Simulation summary

We ran DFT (r2SCAN) on the (1 0 0) surface of BaSr₃Ti₄O₁₂ (barium strontium titanium oxide) (space group I4mm) (a half layer of Ti₄O₈ termination above BaSr₃O₄, from the bulk band edges) and found that its IP is 5.86 eV. When Bi₄Ba₈OF₂(0 0 1) (space group I4/mmm) (Ba termination above Bi, from the bulk band edges) is calculated with hybrid DFT (HSE06), the IP is 2.81 eV. When the (101̄0) surface of Ba₃BiN (barium bismuth nitride) (space group P6₃/mmc) (Bi termination above Ba, from the bulk band edges) is calculated with r2SCAN+rVV10, the IP is 3.31 eV. We ran DFT (r2SCAN) on the (101̄2) surface of SrBi₂O₆ (strontium bismuth oxide) (space group P6₃/mcm) (O termination above O and Bi, from the bulk band edges) and found that its IP is 7.50 eV. We ran hybrid DFT (HSE06) on the (1 3 0) surface of MgNb₂S₄ (magnesium niobium sulfide) (space group Pnnm) (S termination above S and 2 Nb, from the bulk band edges) and found that its IP is 4.84 eV. We ran DFT (r2SCAN) on the (101̄0) surface of Ba₂SrO₃ (barium strontium oxide) (space group P3̄m1) (BaO termination above SrO, from the bulk band edges) and found that its IP is 3.53 eV. We ran r2SCAN+rVV10 on the (0 1 0) surface of ZnWO₄ (zinc tungstate) (space group C2/c) (2 O termination above Zn, from the bulk band edges) and found that its IP is 7.90 eV. We ran DFT (r2SCAN) on the (112̄0) surface of KAsF₆ (potassium hexafluoroarsenate) (space group R3̄m) (2 F termination above KAsF₂, from the bulk band edges) and found that its IP is 10.03 eV. We ran hybrid DFT (HSE06) on PtAsP(2 1 0) (space group P2₁3) (P termination above P and 2 Pt, from the bulk band edges) and found that its IP is 5.51 eV. We ran hybrid DFT (HSE06) on InAgTeSe(1 1 0) (space group I2₁2₁2₁) (AgInSe₂ termination above AgInTe₂, from the bulk band edges) and found that its IP is 5.76 eV. We ran DFT (r2SCAN) on the (001) surface of Rb2Pb4O7 (space group P-1) (ending in Pb over Pb and O, from the bulk band edges) and found that its IP is 5.57 eV. When inverse perovskite potassium auride oxide(2 1 0) (K₂O termination above KAu, from the bulk band edges) is calculated with r2SCAN+rVV10, the IP is 2.61 eV.